Calculated properties

Tl3CoCl5 (I4/mcm), neutral Cl vacancy (4-fold site), 36-atom cell; PBEsol+DMFT; largest lasting moment of a d shell in the paramagnet 2.884 μB; largest instantaneous moment of a d shell 2.906 μB
Co1 Rh2 Se6 (#12); PBEsol+DMFT; largest lasting moment of a d shell in the paramagnet 0.283 μB; largest instantaneous moment of a d shell 1.411 μB; mass enhancement of the quasiparticles 1.311
C3 Hf5 N3 Ti1 (#156); PBEsol+DMFT; largest lasting moment of a d shell in the paramagnet 0.077 μB; largest instantaneous moment of a d shell 1.476 μB
Fe6 Ni1 Pd1 Pt2 (#99), point defect Ru_Fe (site 1 of 6), Ru doping level: 16.7%; PBEsol+DMFT; largest lasting moment of a d shell in the paramagnet 2.551 μB; largest instantaneous moment of a d shell 2.775 μB
Co1 Ti3 Zn2 (#123); PBEsol+DMFT; largest lasting moment of a d shell in the paramagnet 0.427 μB; largest instantaneous moment of a d shell 1.748 μB; mass enhancement of the quasiparticles 1.440
Hf2 Se10 Ti2 V1 (#12), free-standing 2D crystal, layer count 1; PBEsol+DMFT; largest lasting moment of a d shell in the paramagnet 1.277 μB; largest instantaneous moment of a d shell 2.071 μB; mass enhancement of the quasiparticles 1.861
F6 In1 Rh1 (#148), point defect Mn_Rh, on 1 of 4 sublattice sites; PBEsol+DMFT; largest lasting moment of a d shell in the paramagnet 4.802 μB; largest instantaneous moment of a d shell 4.820 μB
1T-TiS2 (P-3m1), Mo substituting for Ti, 1 in 9; PBEsol+DMFT; largest lasting moment of a d shell in the paramagnet 1.214 μB; largest instantaneous moment of a d shell 2.065 μB
Si2 V1 (#153), point defect Zr_V, on 1 of 9 sublattice sites; PBEsol+DMFT; largest lasting moment of a d shell in the paramagnet 0.212 μB; largest instantaneous moment of a d shell 1.841 μB
F6 Na1 Pd1 Tl2 (#139); PBEsol+DMFT (remark: doubtful: the run may have ended in a false, metastable or unconverged electronic or spin state); largest lasting moment of a d shell in the paramagnet 1.673 μB; largest instantaneous moment of a d shell 1.749 μB
Mn2 S4 Ti1 (010) (#12), film thickness 6.6 Å; PBEsol+DMFT; largest lasting moment of a d shell in the paramagnet 3.807 μB; largest instantaneous moment of a d shell 3.942 μB
Ca2 Nb3 O8 (#12), point defect Bi_Nb (site 2 of 2), on 1 of 6 sublattice sites; PBEsol+DMFT; largest lasting moment of a d shell in the paramagnet 0.292 μB; largest instantaneous moment of a d shell 1.486 μB